ordered In0.5Al0.5S (C2/c) was studied in r2SCAN meta-GGA, where its θD^el equals 194.7 K.